{"formula": "trisilicon tetranitride (Si3N4)", "sg": "P6_3/m, hexagonal", "case": "(0001) surface plane, β-Si3N4-type structure, 17.4 Å slab, relaxed in the 1×1 cell, cut between atomic planes 1.45 Å apart, with Si and N outermost on both sides", "xc": "r2SCAN meta-GGA", "remark": "may depend on the slab's thickness; may be a surface state", "ionization potential (IP) of the highest occupied state [eV]": 6.24}
{"formula": "Mo3Al", "sg": "Pm-3n, cubic", "case": "antisite Al on the Mo sublattice", "xc": "r²SCAN + defect scattering theory", "remark": "not checked against measurements", "Δρ0/c in the dilute limit [μΩ cm per at.%]": 33.4}
{"formula": "4H-carborundum", "sg": "P6_3mc, hexagonal", "case": "vacancy–H complex (V_Si–H_i), 4H polytype, charge -1, spin 1, on the hexagonal site of Si, about C3v symmetry, nucleus: C with 1 H at 1.10 Å and 3 Si at 1.86 Å, 3.31 Å from the atom with the most spin", "xc": "HSE06 hybrid DFT", "isotropic HFCC for ¹³C [MHz]": -5.84, "¹³C anisotropic hyperfine parameter b (A∥ = a + 2b) [MHz]": -0.10, "spin density integrated over the atom's Voronoi cell [electrons]": 0.006, "PAW-sphere s spin population of the atom [electrons]": -0.001, "PAW-sphere p spin population of the atom [electrons]": 0.003}
{"formula": "F in place of one Mo atom 2.4 Å below the Si-terminated Mo3Si(110) surface", "xc": "r²SCAN+rVV10 on rescaled rev-vdW-DF2 geometries", "remark": "the same calculation in rev-vdW-DF2 missed its lab check on pure metals", "reaction energy for substituting F for Mo, consuming HF(g) and yielding ½ H2(g) and Mo(s) [eV]": 3.26, "ΔE_seg (this site minus the equivalent site at 4.1 Å depth) [eV]": -0.23}
{"formula": "NHNH adsorbed on Ru(0001) already carrying 11.8 O adatoms per square nanometre", "case": "supercell area of 1.02 nm²", "xc": "rev-vdW-DF2", "minimum adsorbate–surface N–Ru distance [Å]": 2.05, "length of the N–H bond in the adsorbed state [Å]": 1.03, "d(N–N) in the adsorbate [Å]": 1.37}
{"formula": "gaseous Ni(PH3)", "case": "name: (phosphine)nickel", "xc": "PBE0-D3(BJ)//ωB97X-D3(BJ)", "remark": "not checked against measurements; the double hybrid and the other functionals disagree", "ionisation energy (vertical) [eV]": 6.17, "vertical electron affinity (VEA) [eV]": 0.26, "adiabatic EA [eV]": 0.54}
{"formula": "amorphous SiO2 with 4.1 OH per nm²", "case": "HfCl4 adsorbed on a full inhibitor layer of trimethoxy(propyl)silane (bound by Si(nPr)(OMe)3 + H* → SiC5H13O2* + CH4O; 2.8 per nm²), less one molecule per cell,, 1.45 nm² cell, gas at 10 Pa", "xc": "transition-state theory on r²SCAN+rVV10", "remark": "not checked against measurements; one patch of a glass that a learned potential made; the slab has a lower form; with estimated vibrations", "lg θeq for molecular adsorption at 250 °C, with no reactions considered": -1.2}
{"formula": "the gas-phase dissociation MnO(OH)2⁻ → Mn(OH)2⁻ + O", "xc": "ωB97M-V//ωB97X-D3(BJ)", "remark": "not checked against measurements; unsure, as CCSD(T) disagrees", "dissociation energy at 0 K [eV]": 4.38}
{"formula": "Zr–O bond cleavage in Zr(OH)3-OZr(OH)3 (a cluster model of ZrO2) by HF2⁻ in aqueous solution", "case": "3 additional explicit waters, etchant concentration 1 mol/L, via initial coordination of the entering group to the metal", "xc": "ωB97M-V/SMD//B3LYP-D4", "remark": "this method missed its lab check; the metal has fewer neighbors than in many solids, so may react far more easily than its film; the metal may hold too few waters; ωB97M-V's barriers on metals are below measured ones; forms with a further bridge, which can be much lower, were left out", "ΔG‡ component at 25 °C from the electronic energy in vacuum [kJ mol⁻¹]": 71.3, "continuum solvation contribution to ΔG‡ at 25 °C [kJ mol⁻¹]": -10.8, "zero-point energy contribution to the Gibbs free energy of activation at 25 °C [kJ mol⁻¹]": -7.6, "thermal enthalpy term ΔH‡_therm of the Gibbs energy of activation at 25 °C [kJ mol⁻¹]": 0.3, "ΔG‡ − ΔH‡ at 25 °C (entropic term, −TΔS‡) [kJ mol⁻¹]": -1.7}
{"formula": "Ti on W's site beside a vacancy of Se in free-standing monolayer 2H-WSe2", "xc": "HSE06 hybrid DFT", "remark": "such values missed their lab check", "(+/0) donor level above the valence band [eV]": -0.12, "(+/0) donor level below the conduction band [eV]": 2.20, "(+1/0) charge transition level relative to the vacuum level [eV]": -5.60, "(0/-) acceptor level above the valence band [eV]": 0.72, "(0/-) acceptor level below the conduction band [eV]": 1.36, "(0/-1) charge transition level relative to the vacuum level [eV]": -4.76}
{"formula": "one H trapped in an O vacancy in amorphous InGaZnO4", "case": "n-type limit (EF at the CBM), references ½O2 and ½H2", "xc": "r2SCAN meta-GGA", "remark": "a learned potential made the glass; not checked against measurements; some of its traps are shallow in r2SCAN, and may ionise in a larger cell", "standard deviation of the formation energy over sites, charge state -1 [eV]": 0.46}
{"formula": "Hf-O bond-breaking reaction in aqueous etching of Hf silicate by the F⁻ ion (cluster model HfF3-OSi(OH)3)", "case": "3 additional explicit waters, etchant concentration 1 mol/L, via initial coordination of the entering group to the metal", "xc": "ωB97M-V/C-PCM//B3LYP-D4", "remark": "this method missed its lab check; no saddle was found, so a constrained structure stands in for it; includes the metal's uptake of water; the metal may hold too few waters; forms with a further bridge, which can be much lower, were left out", "ΔG(separated reactants → Hf-O cleavage TS3) at 25 °C [kJ mol⁻¹]": -95.4}
{"formula": "near-interface V_O at Si(001)/SiO2, interface model 2", "case": "z = 5.2 Å into a-SiO2 (z = 0 at interface 1), bonding neighbors: 2 Si", "xc": "TASK", "remark": "one site in one model; a metastable level in HSE06; the same calculation in HSE06 missed its lab check", "ε(+2/+1) − E_VBM, Si [eV]": 0.07}
{"formula": "Si(001)-(2×1) with no spectator adsorbates around the reaction site", "case": "reaction SiCl2* → SiCl* + Cl* (decomposition of an adsorbed fragment; the group's Cl moves to a surface Si atom that is two bonds from its site) bridging the two atoms of one dimer (Si and Si), 2.36 nm² supercell", "xc": "r²SCAN+rVV10", "d(Cl–Si) at the TS (bond formed) [Å]": 2.25, "TS bond length of the Si–Cl bond that is cleaved [Å]": 2.57, "lower bound on the imaginary mode frequency at the first-order saddle point [cm^-1]": 94}
{"formula": "reaction Ru(C6H6)(chd)* → Ru(chd)* + C6H6* on Al-terminated RuAl(100)", "case": "chd: 1,3-cyclohexadiene", "xc": "rev-vdW-DF2", "remark": "this method missed its lab check; only an estimate, as no saddle converged", "transition-state energy relative to the adsorbed reactant [eV]": 1.56, "apparent activation barrier, referenced to the gas-phase reactant [eV]": 0.93}
{"formula": "gas-phase electron-impact dissociative ionization GeFBr + e⁻ → F⁺ + GeBr + 2e⁻", "xc": "r²SCAN-D4//ωB97X-D3(BJ)", "remark": "not checked against measurements", "thermochemical threshold at 0 K [eV]": 22.91}
{"formula": "cleavage of SiH* to H* + Si* on Mo(110) with a preadsorbed F adlayer of areal density 10.7 nm⁻²", "case": "supercell area of 1.12 nm²", "xc": "r²SCAN+rVV10//rev-vdW-DF2", "remark": "the same calculation in rev-vdW-DF2 missed its lab check on clean surfaces' barriers; the layer has a lower arrangement that the search missed; the layer rearranges into a higher form than its reference, and a lower one may exist; the saddle is mainly another motion than the bond's breaking", "difference in gas-referenced transition-state energy between the covered and clean surfaces (covered − clean) [eV]": 0.34}
{"formula": "bare Mo(110) versus α-cristobalite SiO2(101) with 4.9 single silanols per nm²", "case": "initial uptake of MoO2Cl2 after the inhibitor (dimethylamino)trimethylsilane (100 Pa; a full layer wherever it stays), precursor pressure of 10 Pa", "xc": "transition-state theory on optB88-vdW//r²SCAN+rVV10 (no better than guessing on published processes)", "remark": "r2SCAN+rVV10 missed its lab check on sticking probabilities; first steps on ideal surfaces, not a film's selectivity; this approach missed its lab check on selectivity; uptake on Mo(110) may be too high; uptake on hydroxylated cristobalite may be too high", "log10 of the uptake rate on Mo(110) over that on hydroxylated cristobalite (250 °C)": 11.3, "log10 of the uptake rate on Mo(110) over that on hydroxylated cristobalite (400 °C)": 10.1, "log10 of the uptake rate on Mo(110) over that on hydroxylated cristobalite (550 °C)": 9.3}
{"formula": "a rearranged form of fluorinated rutile TiO2(110), with terminal F and bridging F, after adsorbing 3.5 HF per nm²", "case": "1.15 nm² cell", "xc": "r²SCAN+rVV10", "remark": "a rebuilt layer, which a real surface needn't reach; from a provisional projection; sensitive to the slab's thickness", "arithmetic mean of the H-O ICOHP over added H atoms bonded to 1 O [eV]": -8.79, "mean H-O bond order (ICOBI) for added H bonded to 1 O": 0.68}
{"formula": "Ge(100)-(2×1), with one OH and one H on each dimer, and every OH on the same side of the row", "case": "reaction O-H* + WF6 → O-WF5* + HF (first ligand exchange), 1.28 nm² cell", "xc": "r²SCAN+rVV10", "d(W-O) of the new bond, product [Å]": 1.80}
{"formula": "gas-phase reaction MoOCl2 → MoOCl + Cl", "xc": "a collision-limit estimate on PBE0-D3(BJ) with Lindemann falloff", "remark": "not checked against measurements", "log10 of the upper-bound first-order rate constant (s⁻¹) at 300 °C under 100 Pa of N2": -25.2}
{"formula": "gas-phase reaction Co(SiCl3)(CO)4 → Co(CO)4 + SiCl3", "xc": "a collision-limit estimate on PBE0-D3(BJ)", "remark": "not checked against measurements", "upper limit of log10 k∞ (k∞ in s⁻¹) at 200 °C": -5.5, "upper limit of log10 k∞ (k∞ in s⁻¹) at 300 °C": -0.9, "upper limit of log10 k∞ (k∞ in s⁻¹) at 400 °C": 2.3}
{"formula": "(Sr, F) co-doped rutile TiO2 with 1 Sr replacing Ti and 2 F replacing O in 16 formula units", "case": "lowest in energy of the arrangements tried, cell shape and volume relaxed, space group P1", "xc": "r²SCAN+rVV10", "remark": "not checked against measurements; the rutile cell can't hold a distortion that may lower it", "mean titanium–ligand distance [Å]": 1.946, "d_min of Ti bonds [Å]": 1.791, "Ti effective coordination number": 5.6, "maximum atomic displacement of Ti relative to its ideal position [Å]": 0.26, "mean strontium–ligand distance [Å]": 2.293, "d_min of Sr bonds [Å]": 2.240}
{"formula": "β-Ga2O3", "sg": "C2/m", "case": "interstitial P", "xc": "r²SCAN with HSE06 band edges", "remark": "a lower state may be missing; the host's gap may be too narrow", "(+/-) transition level above the valence band [eV]": 3.27, "(+/-) transition level below the conduction band [eV]": 0.92}
{"formula": "Zn0.67Mg0.33O (wurtzite), Sr content 4.17% of cation sites", "case": "stress-free, Zn30Mg16Sr2O48 SQS supercell, one configuration", "xc": "DFT-LDA", "remark": "the same calculation in r2SCAN+rVV10 missed its lab check", "optical dielectric constant normal to the c-axis": 3.98, "extraordinary component of the high-frequency dielectric tensor, E ∥ c": 4.06}
{"formula": "the gas-phase reaction [Ga(NH2)3]2 → 2 Ga(NH2)3", "xc": "PBE0-D3(BJ)", "remark": "not checked against measurements", "dissociation enthalpy at 298 K [kJ mol⁻¹]": 159.7, "reaction entropy at a temperature of 298 K and a pressure of 1 bar [J/(mol K)]": 168}
{"formula": "baddeleyite (zirconium(IV) oxide)", "case": "Te atom occupying an O lattice site, O site, CN = 3 (Zr), d_avg = 2.09 Å, M = 1 μB (q = +1), 0 μB (q = 0)", "xc": "HSE06 hybrid DFT", "remark": "it has rearranged away from the named sites; one charge is never the lowest (negative U)", "(+/0) donor level above the valence band [eV]": 2.65, "(+/0) donor level below the conduction band [eV]": 2.64}
{"formula": "amorphous WO3 with 4.1 OH per nm² (a model of tungsten's native oxide)", "case": "dicarbonyl(cyclopentadienyl)(ethyl)ruthenium adsorbed, 1.46 nm² cell, gas at 10 Pa", "xc": "transition-state theory on HSE06-D3(BJ)//r²SCAN+rVV10", "remark": "not checked against measurements; one patch of a glass that a learned potential made", "lg θeq for molecular adsorption at 250 °C, with no reactions considered": -5.9}
{"formula": "O vacancy in a stack of monoclinic HfO2(001) sandwiched between TiN(111) electrodes", "case": "at interface 1, 2.1 Å away from the last atomic plane of the electrode, bonded to 2×Hf and 1×Ti, 6.3×10¹³ cm⁻²", "xc": "DFT (PBEsol)", "remark": "one site in one model", "electrons donated by the defect to the electrode (Bader)": 0.05}
{"formula": "MoOCl2 on Si-terminated tetragonal MoSi2(112) in the presence of preadsorbed oxygen (12.1 × 10¹⁴ atoms/cm²)", "case": "supercell area of 1.24 nm²", "xc": "rev-vdW-DF2", "remark": "the surface itself rearranges; the layer rearranges into a higher form than its reference, and a lower one may exist; an adsorbed state may be short-lived; the layer has a lower arrangement that the search missed; may include a further rebuilding of the surface", "minimum adsorbate–surface Mo–Si distance [Å]": 2.48, "minimum Mo(ads)-Mo(surf) bond distance [Å]": 3.12, "minimum adsorbate–surface Cl–Si distance [Å]": 2.21, "minimum adsorbate–surface O–Si distance [Å]": 1.69, "minimum adsorbate–surface O–Mo distance [Å]": 2.20, "longest intra-adsorbate Mo-Cl bond length [Å]": 2.54}
{"formula": "8-formula-unit SrTiO3 perovskite supercell with 7 Sn substituted for Ti", "case": "single quasirandom supercell, lattice fixed at its zero-stress parameters, P-1 phase, a ≤ b ≤ c in pseudocubic notation, single-domain state at 0 K", "xc": "r²SCAN+rVV10 with PBEsol's Born charges and ε∞", "remark": "not checked against measurements; omits the quantum motion that keeps real SrTiO3 non-polar", "a-axis large-signal dielectric constant κ for a ±1 MV/cm field swing": 20.6, "dielectric polarisation induced along a by a 1 MV cm⁻¹ field [μC cm⁻²]": 1.74, "capacitive energy density at an a-axis electric field of 1 MV/cm [J/cm³]": 0.87}
{"formula": "the aqueous cleavage of the Si-N bond of Si(NH2)2F-NHSiH3 (a cluster model of silicon nitride) by HF with H3PO4", "case": "3 further explicit waters, etchant at 1 mol/L, its parts already together, associative path", "xc": "B3LYP-D4/C-PCM", "remark": "this method missed its lab check; probably overstates the barrier, as another protonated group would leave first; ωB97M-V's Si-N barriers are far below those from measured etch rates", "free energy difference at 25 °C between the two points that fix the ωB97M-V barrier (upper minus lower) [kJ mol⁻¹]": 41.4}